When melt-quenched amorphous Ge–Sb–Te–Se (22 at.% Ge, 9 at.% Sb, 45 at.% Te and 24 at.% Se) is calculated with r2SCAN with HSE06's shift (remark: a learned potential made the glass), the index of refraction at 1550 nm is 3.828.
We ran DFT (r2SCAN) on amorphous Ta50Ga34Nb16 oxide (remark: a learned potential made the glass) and found that its ε(0) is 16.3.
When melt-quenched amorphous Si-Sc-O-N (cation ratio Si:Sc = 89:11, N/(N+O) = 0.3) is calculated with a learned potential, the ρ_mass is 2.650 g cm⁻³, the atom density is 76.72 atoms/nm³ and the mean cation coordination number is 4.129.
We ran r2SCAN with HSE06's shift on amorphous Ge5Se63S32 (remark: a learned potential made the glass) and found that its index of refraction at 1550 nm is 2.415.
When amorphous As24S63.1Se12.9 is calculated with r2SCAN+D3 (remark: a learned potential made the glass), the formation energy E_f is 0.000233 eV atom⁻¹.
We ran DFT (r2SCAN) on melt-quenched amorphous Hf0.31Zr0.29La0.21Ti0.19Ox (remark: a learned potential made the glass) and found that its ε(0) is 23.5.
When melt-quenched amorphous In0.3Sn0.26Mg0.24W0.2Ox is calculated with DFT (r2SCAN) (remark: a learned potential made the glass), the ε(0) is 15.0.
When amorphous Y61Hf23Al16 oxynitride with 35% N is calculated with r2SCAN with HSE06's shift (remark: a learned potential made the glass), the theoretical Tauc band gap is 3.65 eV and the index of refraction at 633 nm is 2.203.